{"compound": "CoFe14Mn", "space_group": "Cmmm", "system": "[100] axis strained uniaxially by +1%", "method": "MEAM (force field)", "energy relative to the unstrained structure [meV per atom]": 0.450, "applied uniaxial stress (σ > 0 for tension) [GPa]": 1.206}
{"compound": "Pt2Mo", "space_group": "Immm", "system": "biaxial ε_∥ = -1%, (010) plane", "method": "MEAM (force field)", "energy relative to the unstrained structure [meV per atom]": 3.183, "average in-plane normal stress (+ tensile, − compressive) [GPa]": -3.467}
{"compound": "Mo15Ta", "space_group": "Pm-3m", "system": "biaxial ε_∥ = +1.5%, (001) plane", "method": "r²SCAN", "remark": "doubtful", "energy relative to the unstrained structure [meV per atom]": 12.62}
{"compound": "HgK4P2", "space_group": "R-3m", "system": "biaxial ε_∥ = +0.5%, (11-20) plane", "method": "PBEsol", "energy relative to the unstrained structure [meV per atom]": 0.195, "average in-plane normal stress (+ tensile, − compressive) [GPa]": 0.200}
{"compound": "H-type lanthanum pyrosilicate", "space_group": "P-1", "system": "+1.6% [010] uniaxial strain, lateral dimensions fixed", "method": "MACE-MPA-0 (machine-learned potential)", "energy relative to the unstrained structure [meV per atom]": 1.751, "applied uniaxial stress (σ > 0 for tension) [GPa]": 2.510}
{"compound": "PtIrFe6Ti8", "space_group": "I4/mmm", "system": "biaxial ε_∥ = -1%, (110) plane", "method": "PET-MAD-S 1.6 (machine-learned potential)", "energy relative to the unstrained structure [meV per atom]": 2.712, "average in-plane normal stress (+ tensile, − compressive) [GPa]": -3.143}
{"compound": "post-perovskite magnesium metasilicate", "system": "+2.4% [100] uniaxial strain, lateral dimensions fixed", "method": "r²SCAN+D3(BJ)", "energy relative to the unstrained structure [meV per atom]": 8.426, "applied uniaxial stress (σ > 0 for tension) [GPa]": 14.27}
{"compound": "Al2In2PAs3", "space_group": "Cmm2", "system": "biaxial ε_∥ = +3%, (001) plane", "method": "mBEEF", "energy relative to the unstrained structure [meV per atom]": 15.59, "average in-plane normal stress (+ tensile, − compressive) [GPa]": 3.075}
{"compound": "Co2Ag2In3Sb3", "space_group": "P3m1", "system": "[1-100] axis strained uniaxially by -3.6%", "method": "PET-OMat-S (machine-learned potential)", "energy relative to the unstrained structure [meV per atom]": 5.154, "applied uniaxial stress (σ > 0 for tension) [GPa]": -2.036}
{"compound": "delafossite copper indium oxide", "space_group": "R-3m", "system": "shear strain of +1.5% between the [1-100] and [11-20] directions", "method": "PBEsol", "energy relative to the unstrained structure [meV per atom]": 0.480, "stress in shear [GPa]": 0.752}
{"compound": "c-boron nitride", "system": "shear strain of +1.2% between the [110] and [001] directions", "method": "GFN1-xTB (tight binding)", "energy relative to the unstrained structure [meV per atom]": 1.142, "stress in shear [GPa]": 5.201}
{"compound": "cubic perovskite strontium metasilicate", "system": "biaxial ε_∥ = -0.5%, (001) plane", "method": "rigid-ion Morse (force field)", "energy relative to the unstrained structure [meV per atom]": 0.258, "average in-plane normal stress (+ tensile, − compressive) [GPa]": -0.796}